Computed values

Q: What does SevenNet-l3i5 (machine-learned potential) give for substitutional O on the N site (ON) (6-fold site) in strontium mononitride (C2/m, no. 12) (1 in 16)?
A: The substitution energy E_sub is -4.09 eV.

Q: What does HSEsol give for a neutral H interstitial defect (H_i) in W2CuCaO8 (P-1, no. 2) (36-atom cell) (remark: doubtful)?
A: The calculated largest spacing between adjacent energy levels near the Fermi level is 0.928 eV.

Q: What does PBEsol give for the (001) surface plane of TlCsF2 (C2/m, no. 12) (10.8 Å film)?
A: The ionization energy is 5.52 eV.

Q: What does vdW-DF-cx give for substitutional Sc on the W site (ScW) in huanzalaite (magnesium tungsten oxide) (1 in 4)?
A: The net spin magnetic moment per cell is 3 μB and the maximum site-projected spin moment is 0.675 μB.

Task: estimate the HSE06 result for the (10-10) surface of CaAuSb (P63mc) (8.1 Å film) (remark: doubtful: it includes the strain energy of another functional's geometry).
Answer: specific surface energy 0.77 J/m²

Task: estimate the PET-OMat-S (machine-learned potential) result for In2AgNi2 (P-3m1, no. 164).
Answer: lowest Γ-point phonon frequency excluding acoustic modes (imaginary reported as negative) 55.47 cm-1

Q: What does PBEsol give for the (10-10) surface of Ca4Zn3Sn (R-3m) (6.0 Å film)?
A: The electronic density of states near the Fermi level (within about 0.2 eV) is 0.597 states/eV per atom.

Task: estimate the r2SCAN result for V substituting for Ta (12-fold site) in Ta3B4 (Immm) (1 in 15).
Answer: electronic density of states near the Fermi level (within about 0.4 eV) 0.278 states/eV per atom